We ran rev-vdW-DF2//r2SCAN+rVV10 on the reaction SiH2(g) → SiH2* (addition to dangling bonds; the Si atom bridges the two sites) at neighbouring atoms of two dimers in one row (bare Si and bare Si) on clean Si(001)-2×1 (2.36 nm² cell) (remark: not checked against measurements; a structure isn't fully relaxed; one of the step's bonds has already formed) and found that its adsorption energy before reaction (negative if bound) is -3.29 eV.

We ran HSE06-D3(BJ)//r2SCAN+rVV10 with a ωB97M-V cluster correction on the etch step (*O)2(*S)SiF + CH3F(g) → (*O)2SiF2 + *S(CH3) (CH3F breaking the Si-S back bond; S in place of one of the site's O neighbours) on α-cristobalite SiO2(101) at a single-silanol coverage of 4.9 groups/nm² (1.63 nm² surface cell) (remark: not checked against measurements) and found that its adsorption energy before reaction (negative if bound) is -0.38 eV.

We ran HSE06-D3(BJ)//r2SCAN+rVV10 with a ωB97M-V cluster correction on the reaction SiH3(g) + Cl* → SiH3Cl(g) (abstraction by a radical) at a surface Ge atom on Cl-terminated Ge(111) (1.25 nm² surface cell) (remark: not checked against measurements) and found that its adsorption energy before reaction (negative if bound) is -0.18 eV and its reaction energy (from the separated reactants to the separated products) is -1.18 eV.

We ran RPBE//r2SCAN+rVV10 on the reaction C3H8(g) → CH(CH3)2* + H* (dissociative adsorption; CH(CH3)2 goes to the Si atom and H to the C atom) at an atom of a step's edge and the lower terrace's nearest (bare C and bare Si) on 4H-polytype SiC, (0001) surface with bilayer steps, remaining dangling bonds terminated by H (2.62 nm² surface cell) (remark: not checked against measurements) and found that its adsorption energy before reaction (negative if bound) is 0.18 eV and its reaction energy (from the separated reactants to the product) is -1.07 eV.

We ran r2SCAN+rVV10 on the etch step (*N)3Si(NH2) + HF(g) → (*N)2SiF(NH2) + *NH (HF breaking the Si-N back bond) on a-Si3N4 (NH2 areal density = 4.3 nm⁻², NH areal density = 4.3 nm⁻²) (surface Si with pre-reaction bonds to N of 1.72, 1.75, 1.77 and 1.77 Å, of which the 1.77 Å one breaks, lateral cell area 1.16 nm²) (remark: not checked against measurements; one patch of a glass that a learned potential made; one site of one small amorphous model; the surface is metastable, as it has a lower form) and found that its adsorption energy before reaction (negative if bound) is -1.01 eV.

When the reaction SiH3CH3(g) → SiH2CH3* + H* (dissociative adsorption) at the two atoms of one dimer (bare Ge and bare Ge) on clean silicon (001) surface with a 2×1 reconstruction (2.36 nm² surface cell) is calculated with HSE06-D3(BJ)//r2SCAN+rVV10 (remark: not checked against measurements), the adsorption energy before reaction (negative if bound) is -0.61 eV and the reaction energy (from the separated reactants to the product) is -1.81 eV.

When the reaction H2(g) → H* + H* (dissociative adsorption; H goes to the N rest atom and H to the Ga adatom) at an adatom and the nearest rest atom (bare Ga and bare N) on GaN (000-1) surface, 2×2, Ga adatoms, otherwise adsorbate-free (1.05 nm² surface cell) is calculated with rev-vdW-DF2//r2SCAN+rVV10 (remark: not checked against measurements), the adsorption energy before reaction (negative if bound) is -0.09 eV and the reaction energy (from the separated reactants to the product) is -2.61 eV.

We ran r2SCAN+rVV10 on the etch step HBr(g) → Br (on 1 Hf) + H (on 1 O) (HBr splitting its H-Br bond, starting over Hf and O) on hydroxylated monoclinic HfO2(-111) (2.3 terminal OH nm⁻², 2.3 bridging OH nm⁻²) (1.31 nm² surface cell) (remark: not checked against measurements) and found that its adsorption energy before reaction (negative if bound) is -0.62 eV and its reaction energy (from the separated reactants to the product) is -1.74 eV.

When the reaction O-Ta(NtBu)(NEt2)2* + H2O → O-Ta(NtBu)(NEt2)(OH)* + HNEt2 (co-reactant's ligand exchange; following O-H* + Ta(NtBu)(NEt2)3 → O-Ta(NtBu)(NEt2)2* + HNEt2; the grafted Ta is bonded to two O of the surface) on a-InGaZnO4 with 6.9 OH/nm² (1.16 nm² surface cell) is calculated with RPBE//r2SCAN+rVV10 (remark: not checked against measurements; one patch of a glass that a learned potential made; the reference surface relaxed to a lower form), the adsorption energy before reaction (negative if bound) is -0.30 eV, the reaction energy (from the separated reactants to the separated products) is -0.97 eV, the reaction energy (from the separated reactants to the separated products, at the best site found) is -0.83 eV, the reaction energy (from the separated reactants to the adsorbed products, before desorption) is -0.25 eV and the desorption energy of the gaseous product is -0.72 eV.